crystal & space group & case & method & remark & result \\
\hline
TiW intermetallic & P2$_1$/m, no. 11 & (0 0 1)-oriented surface, Ti$_3$W termination above 4 W & DFT (r2SCAN) & - & surface energy 2.24 J/m2 \\
Ga$_2$GeO$_5$ & Pnnm, no. 58 & O vacancy (V$_\text{O}$), site 4g at 0.07 0.14 0 & DD-RSH-CAM & further charges may be stable; The perfect crystal gains by a distortion that a defect or a carrier set off in another calculation, so it is probably unstable at 0 K, and these numbers are for the undistorted form & (2+/0) transition level above the valence band 4.90 eV; (2+/0) transition level below the conduction band 1.57 eV \\